With DD-r2SCAN, we obtain for a Va_O center in θ-aluminum oxide (on the O site with 3 Al neighbours at a mean 1.83 Å, net spin 0 μB at charge +2 and 1 μB at charge +1) (remark: one charge is never the lowest (negative U)) a total mass-weighted distortion ΔQ (+2/+1) of 6.30 amu^½ Å and a maximum displacement of any atom between the q = +2 and q = +1 geometries of 1.11 Å.